## InB₂P₂Sb (P3m1, no. 156)
DFT-HSE06 results
c44: 60.48 GPa
isotropic Poisson ratio (VRH): 0.221
Vickers hardness (empirical model): 10.15 GPa
longitudinal sound velocity v_l (polycrystalline): 6.189 km s⁻¹
transverse wave speed c_T in a polycrystalline solid: 3.705 km s⁻¹
θ_D from the mean sound velocity: 464.9 K

## Ru₂IrCuAl₂ (F222, no. 22)
DFT-PBEsol results
density of states N(E) averaged over approximately E_F ± 0.2 eV: 0.834 states/eV per atom
intraband plasma frequency ω_p (isotropic average): 2.492 eV
product of resistivity and electron mean free path, averaged over directions: 20.19 10⁻¹⁶ Ω m²